We ran DFT (r2SCAN) on ScTi2N3 [Immm] (remark: without LO-TO splitting) and found that its highest Γ-point phonon frequency is 608 1/cm.
We ran DFT (r2SCAN) on BeZnS2 [Pna21] (remark: without LO-TO splitting) and found that its highest Γ-point phonon frequency is 569 1/cm.
When Ir2LaB2C [I4/mmm] is calculated with DFT (r2SCAN) (remark: without LO-TO splitting), the highest Γ-point phonon frequency is 1178 1/cm.
When Cu2SrTe2 [P-3m1] is calculated with r²SCAN+rVV10 (remark: has imaginary modes; without LO-TO splitting), the highest Γ-point phonon frequency is 150 1/cm.
We ran r²SCAN+U on SnFeSbO6 [P42nm] (remark: without LO-TO splitting) and found that its highest Γ-point phonon frequency is 774 1/cm.
When calcium tungstate (CaWO4) [I41/amd] is calculated with DFT (r2SCAN) (remark: without LO-TO splitting), the highest Γ-point phonon frequency is 979 1/cm. Experiment gives CaWO4 (scheelite, I41/a) a highest zone-centre phonon of 912 cm⁻¹ (single crystal, Raman, Ag mode).
We ran DFT (r2SCAN) on SrCaCuF6 [P-31c] (remark: has imaginary modes; without LO-TO splitting) and found that its highest Γ-point phonon frequency is 493 1/cm.
We ran DFT (r2SCAN) on distrontium cerate (Sr2CeO4) [Pbam] (remark: without LO-TO splitting) and found that its highest Γ-point phonon frequency is 565 1/cm.
We ran DFT (r2SCAN) on Cr2ZrS4 [C2/m] (remark: without LO-TO splitting) and found that its highest Γ-point phonon frequency is 352 1/cm.
When BaP3 [C2/m] is calculated with r²SCAN+rVV10 (remark: without LO-TO splitting), the highest Γ-point phonon frequency is 450 1/cm.
When K3NpO4(OH)2·2H2O [P21/c] is calculated with DFT (r2SCAN) (remark: without LO-TO splitting), the highest Γ-point phonon frequency is 3560 1/cm.
We ran DFT (r2SCAN) on ZnTiB2O6 [P21/c] (remark: without LO-TO splitting) and found that its highest Γ-point phonon frequency is 1343 1/cm.
We ran r²SCAN+rVV10 on SrBa2I6 [P-62m] (remark: without LO-TO splitting) and found that its highest Γ-point phonon frequency is 119 1/cm.
We ran r²SCAN+U on SrCoWO6 [C2] (remark: has imaginary modes; without LO-TO splitting) and found that its highest Γ-point phonon frequency is 803 1/cm.
When V2Y5O12 [C2/m] is calculated with r²SCAN+U (remark: has imaginary modes; without LO-TO splitting), the highest Γ-point phonon frequency is 742 1/cm.
When Pd5Fe [P-62m] is calculated with DFT (r2SCAN) (remark: without LO-TO splitting), the highest Γ-point phonon frequency is 223 1/cm.